Simulation summary

Within RPBE-D3//r²SCAN+rVV10, SiF2 adsorbed on Si(100)-(2×1), with one H on each dimer atom (coverage 0.85 per nm², reacted: its Si on 2 Si, inserted into a surface bond, and in the surface 1 Si-Si bond opened) (remark: not checked against measurements; other products may be lower) is found to have an adsorption energy of the reacted state relative to the gas-phase molecule (negative if exothermic) of -1.61 eV.